At the rev-vdW-DF2 level, RhCl(PF₃)₂ adsorbed on Rh(211) already carrying 5.6 Cl adatoms per square nanometre (slab area 1.78 × 10⁻¹⁴ cm² per cell) (remark: a bond is so stretched that an adsorbate may be little more than its pieces; an adsorbed state may be short-lived; it may split as it lands) shows a nearest-neighbour distance from adsorbate Rh to surface Rh of 2.57 Å, a shortest Cl-Rh distance (adsorbate Cl, surface Rh) of 2.41 Å, a shortest P-Rh distance (adsorbate P, surface Rh) of 2.18 Å, a Rh–Cl bond distance in the adsorbate of 2.35 Å, a Rh–P bond distance in the adsorbate of 2.18 Å and a r_max(F–P), adsorbate-internal bonds of 1.58 Å.